GePtSi2Zr2 (space group Pmn21), (100) surface plane, 4.0 Å film by r²SCAN+SOC → density of states within about 0.2 eV of the Fermi level 0.579 states/eV per atom
TaNiB (space group Cmcm), (001) surface, 4.6 Å film by WC (remark: doubtful) → density of states within about 0.2 eV of the Fermi level 0.872 states/eV per atom
CoHfRuSc (space group F-43m), (110) surface plane, 4.4 Å film by r2SCAN → density of states within about 0.2 eV of the Fermi level 0.672 states/eV per atom
La2RuFeSi4 (space group Amm2), (010) surface, 10.5 Å film by PBEsol → density of states within about 0.2 eV of the Fermi level 0.722 states/eV per atom, spin polarisation near the Fermi level -18.37 %, largest spin moment on one atom 1.418 μB
BaSn3 (space group P63/mmc), (0001) surface plane, 10.8 Å film by r2SCAN (remark: doubtful) → density of states within about 0.2 eV of the Fermi level 0.288 states/eV per atom
CNTaW (space group P-6m2), (11-20) surface plane, 7.3 Å film by r2SCAN → density of states within about 0.2 eV of the Fermi level 0.519 states/eV per atom
CoNi3Pt2 (space group P3m1), (11-20) surface plane, 5.3 Å film by PBEsol → density of states within about 0.2 eV of the Fermi level 1.557 states/eV per atom, spin polarisation near the Fermi level -74.65 %, largest spin moment on one atom 2.002 μB
NbTa4Ti2 (space group P-1) by r2SCAN → density of states within about 0.2 eV of the Fermi level 1.319 states/eV per atom
BaCoSi (space group P4/nmm), (100) surface, 9.7 Å film by r2SCAN → density of states within about 0.2 eV of the Fermi level 0.626 states/eV per atom, spin polarisation near the Fermi level 4.58 %, largest spin moment on one atom 0.075 μB
Mn2ZnC, (11-20) film, about 8 Å thick (on the ordered crystal's own axes), with Cu for the outermost Mn by HSE06 → density of states within about 0.2 eV of the Fermi level 0.262 states/eV per atom, spin polarisation near the Fermi level -2.49 %, largest spin moment on one atom 2.784 μB
Ge2YZn2 (space group Cmcm) by HSEsol → density of states within about 0.2 eV of the Fermi level 0.246 states/eV per atom
Ag2Al2Y (space group P4/nmm), (110) surface plane, 6.4 Å film by N12 (remark: doubtful) → density of states within about 0.2 eV of the Fermi level 0.672 states/eV per atom
CSScY (space group P63mc) by optPBE-vdW → density of states within about 0.2 eV of the Fermi level 0.035 states/eV per atom
Ag5SSe2 (space group Imm2) by r2SCAN → density of states within about 0.2 eV of the Fermi level 0.494 states/eV per atom
GaNiPtSc (space group P63mc), (10-10) surface plane, 7.2 Å film by r²SCAN+rVV10 → density of states within about 0.2 eV of the Fermi level 0.543 states/eV per atom
AsOY (space group Imm2) by r2SCAN → density of states within about 0.2 eV of the Fermi level 0.157 states/eV per atom
Co4Zn (space group I4/m), (110) surface plane, 11.8 Å film by EV93 → density of states within about 0.2 eV of the Fermi level 1.136 states/eV per atom, spin polarisation near the Fermi level -70.14 %, largest spin moment on one atom 1.896 μB
AgAl3Ti2 (space group P3m1), (11-20) surface plane, 8.7 Å film by PBEsol → density of states within about 0.2 eV of the Fermi level 0.817 states/eV per atom
Al8Ir2Rh (space group Immm), (001) surface plane, 17.1 Å film by LDA → density of states within about 0.2 eV of the Fermi level 0.319 states/eV per atom
NiCu, (001) film, about 8 Å thick ({10-11} on the underlying hexagonal axes), with Ag for the outermost Cu by vdW-DF-cx → density of states within about 0.2 eV of the Fermi level 1.243 states/eV per atom, spin polarisation near the Fermi level -51.30 %, largest spin moment on one atom 0.382 μB
IrMnTiZn (space group F-43m) by PBEsol → density of states within about 0.2 eV of the Fermi level 1.030 states/eV per atom, mean Fermi velocity 1.614 10⁵ m/s, spin polarisation near the Fermi level -87.63 %, shear modulus (Hill average) 73.24 GPa, Young's modulus (Hill average) 195.5 GPa, elastic constant C11 241.2 GPa
Cu2MgPtSc4 (space group R-3m) by r²SCAN+D3(BJ)-ATM → density of states within about 0.2 eV of the Fermi level 0.707 states/eV per atom
InRhZnZr (space group F-43m), (110) surface plane, 4.6 Å film by r²SCAN+SOC → density of states within about 0.2 eV of the Fermi level 0.842 states/eV per atom
Al4CaPt (space group Cmcm), (110) surface plane, 8.1 Å film by r²SCAN+SOC → density of states within about 0.2 eV of the Fermi level 0.414 states/eV per atom
VW3 (space group Fm-3m) by mBEEF → density of states within about 0.2 eV of the Fermi level 0.416 states/eV per atom, mean Fermi velocity 7.247 10⁵ m/s
Zr4TiC5 (space group I4/mmm) by r²SCAN+SOC → density of states within about 0.2 eV of the Fermi level 0.124 states/eV per atom
Ag2In (space group Pnma), (010) surface plane, 4.2 Å film by MS1 (remark: doubtful) → density of states within about 0.2 eV of the Fermi level 0.276 states/eV per atom
AlTi2W (space group Fm-3m) by AM05 → density of states within about 0.2 eV of the Fermi level 0.700 states/eV per atom, mean Fermi velocity 3.167 10⁵ m/s
Zn4Al3 (space group P63/m), (0001) surface, 6.9 Å film by HLE17 → density of states within about 0.2 eV of the Fermi level 0.427 states/eV per atom
CoLa3 (space group Pnma), (100) surface plane, 10.4 Å film by PBEsol → density of states within about 0.2 eV of the Fermi level 1.304 states/eV per atom
AuCa2Ga (space group P4/mmm), (110) surface plane, 10.1 Å film by r2SCAN → density of states within about 0.2 eV of the Fermi level 0.584 states/eV per atom
Pt4Ta (space group I4/m), (101) surface plane, 13.3 Å film by OFR2 → density of states within about 0.2 eV of the Fermi level 0.809 states/eV per atom